Calculated properties

Co2 Ni3 Th1 [No. 65]; PBEsol; mean current spin polarization ⟨P⟩ (e-ph scattering only): 52 %; maximum current spin polarization in any direction (electron–phonon scattering only): 53 %; magnitude of the mean spin polarization P of the phonon-limited conductivity: 52 %; ρ_ph(300 K) along the most conductive axis: 22.17 μΩ cm
Mn5Ga2Si [I4/mmm]; PBEsol; mean current spin polarization ⟨P⟩ (e-ph scattering only): 37 %; maximum current spin polarization in any direction (electron–phonon scattering only): 72 %; magnitude of the mean spin polarization P of the phonon-limited conductivity: 37 %; ρ_ph(300 K) along the most conductive axis: 22.83 μΩ cm
Cu2Sb-type manganese aluminum germanide [No. 129]; PBEsol; mean current spin polarization ⟨P⟩ (e-ph scattering only): 90 %; maximum current spin polarization in any direction (electron–phonon scattering only): 94 %; magnitude of the mean spin polarization P of the phonon-limited conductivity: 90 %; ρ_ph(300 K) along the most conductive axis: 39.12 μΩ cm
Fe14CoGa [Cmmm]; PBEsol; mean current spin polarization ⟨P⟩ (e-ph scattering only): 49 %; maximum current spin polarization in any direction (electron–phonon scattering only): 58 %; magnitude of the mean spin polarization P of the phonon-limited conductivity: 49 %; ρ_ph(300 K) along the most conductive axis: 16.17 μΩ cm
L12 Fe3Al [Pm-3m]; PBEsol; mean current spin polarization ⟨P⟩ (e-ph scattering only): 47 %; maximum current spin polarization in any direction (electron–phonon scattering only): 47 %; magnitude of the mean spin polarization P of the phonon-limited conductivity: 47 %; ρ_ph(300 K) along the most conductive axis: 19.47 μΩ cm
dicobalt boride [No. 140]; PBEsol; mean current spin polarization ⟨P⟩ (e-ph scattering only): 78 %; maximum current spin polarization in any direction (electron–phonon scattering only): 84 %; magnitude of the mean spin polarization P of the phonon-limited conductivity: 78 %; ρ_ph(300 K) along the most conductive axis: 11.40 μΩ cm
Fe4 Ge1 [No. 87]; PBEsol; mean current spin polarization ⟨P⟩ (e-ph scattering only): 73 %; maximum current spin polarization in any direction (electron–phonon scattering only): 75 %; magnitude of the mean spin polarization P of the phonon-limited conductivity: 73 %; ρ_ph(300 K) along the most conductive axis: 16.91 μΩ cm
Al1 Co3 Fe2 [No. 65]; PBEsol; mean current spin polarization ⟨P⟩ (e-ph scattering only): 89 %; maximum current spin polarization in any direction (electron–phonon scattering only): 95 %; magnitude of the mean spin polarization P of the phonon-limited conductivity: 89 %; ρ_ph(300 K) along the most conductive axis: 4.59 μΩ cm
Cu1 Fe3 Pt4 [No. 123]; PBEsol; mean current spin polarization ⟨P⟩ (e-ph scattering only): 74 %; maximum current spin polarization in any direction (electron–phonon scattering only): 80 %; magnitude of the mean spin polarization P of the phonon-limited conductivity: 74 %; ρ_ph(300 K) along the most conductive axis: 4.24 μΩ cm
Fe5 Ge2 [No. 12]; PBEsol; mean current spin polarization ⟨P⟩ (e-ph scattering only): 83 %; maximum current spin polarization in any direction (electron–phonon scattering only): 88 %; magnitude of the mean spin polarization P of the phonon-limited conductivity: 83 %; ρ_ph(300 K) along the most conductive axis: 26.78 μΩ cm
Fe3 H1 Ni4 [No. 139]; PBEsol; mean current spin polarization ⟨P⟩ (e-ph scattering only): 85 %; maximum current spin polarization in any direction (electron–phonon scattering only): 94 %; magnitude of the mean spin polarization P of the phonon-limited conductivity: 85 %; ρ_ph(300 K) along the most conductive axis: 3.30 μΩ cm
Co1 Pt4 [No. 139]; PBEsol; mean current spin polarization ⟨P⟩ (e-ph scattering only): 38 %; maximum current spin polarization in any direction (electron–phonon scattering only): 64 %; magnitude of the mean spin polarization P of the phonon-limited conductivity: 38 %; ρ_ph(300 K) along the most conductive axis: 10.45 μΩ cm